## amorphous Al₂O₃ surface bearing 7.2 OH groups per nm², reaction O-H* + Ru(EtCp)2 → O-Ru(EtCp)* + EtCpH (Ru(EtCp)2 = bis(ethylcyclopentadienyl)ruthenium) at a full inhibitor layer of acetic acid (bound by AcOH + OH* → C2H3O2* + H2O; 5.4 per nm²), less one molecule per cell,, 1.11 nm² surface unit cell, gas-phase pressure of 10 Pa
transition-state theory on r²SCAN+rVV10 results
remark: not checked against measurements; from a constrained structure, not a true saddle; one patch of a glass that a learned potential made; the reference layer relaxed to a lower form; the slab has a lower form; with estimated vibrations
log10 of the site-normalised net rate (s⁻¹) at 150 °C, parallel reactions not considered: -23.5
log10 of the site-normalised net rate (s⁻¹) at 250 °C, parallel reactions not considered: -19.5
log10 of the site-normalised net rate (s⁻¹) at 350 °C, parallel reactions not considered: -16.7

## amorphous SiO₂ surface bearing 4.1 OH groups per nm², reaction Ru(PhEt)(Et-chd) → Ru(PhEt)* + Et-chd (Ru(PhEt)(Et-chd) = (1-ethyl-1,4-cyclohexadiene)(ethylbenzene)ruthenium) at a full inhibitor layer of trimethoxy(propyl)silane (bound by Si(nPr)(OMe)3 + H* → SiC5H13O2* + CH4O; 2.8 per nm²), less one molecule per cell,, 1.45 nm² surface unit cell, gas-phase pressure of 10 Pa
transition-state theory on r²SCAN+rVV10 results
remark: not checked against measurements; no saddle was found; one patch of a glass that a learned potential made; the products lie above the transition state; the slab has a lower form; with estimated vibrations
log10 of the site-normalised net rate (s⁻¹) at 150 °C, parallel reactions not considered: -28.9
log10 of the site-normalised net rate (s⁻¹) at 250 °C, parallel reactions not considered: -22.6
log10 of the site-normalised net rate (s⁻¹) at 350 °C, parallel reactions not considered: -18.3

## amorphous Si3N4 with 4.3 NH2 and 4.3 NH per nm², reaction [C4H10N]H* + RuO4 → [C4H10N]ORuO2(OH)* at a full inhibitor layer of butylamine (bound by BuNH2 → C4H11N*; 1.7 per nm²), less one molecule per cell,, 1.16 nm² cell, gas at 10 Pa
transition-state theory on r²SCAN+rVV10 results
remark: not checked against measurements; a higher saddle may lie on the way; a lower path may exist; an unconfirmed saddle; its edge-sharing tetrahedra may be unusually reactive; one patch of a glass that a learned potential made; the adsorbed precursor is ionized, so this holds only at about one per cell; the slab has a lower form; with estimated vibrations
log10 of the site-normalised net rate (s⁻¹) at 150 °C, parallel reactions not considered: -0.2
log10 of the site-normalised net rate (s⁻¹) at 250 °C, parallel reactions not considered: -0.2
log10 of the site-normalised net rate (s⁻¹) at 350 °C, parallel reactions not considered: -0.2

## bare tungsten(110), reaction MoOF4 → MoOF3* + F*, 1.13 nm² surface unit cell, gas-phase pressure of 10 Pa
transition-state theory on r²SCAN+rVV10 results
remark: this method missed its lab check on sticking probabilities; a lower path may exist; other bonds change too; the adsorbed molecule has a nearly broken bond; with estimated vibrations
log10 of the site-normalised net rate (s⁻¹) at 150 °C, parallel reactions not considered: 4.3
log10 of the site-normalised net rate (s⁻¹) at 250 °C, parallel reactions not considered: 4.2
log10 of the site-normalised net rate (s⁻¹) at 350 °C, parallel reactions not considered: 4.2
log10 of the site-normalised net rate (s⁻¹) at 450 °C, parallel reactions not considered: 4.1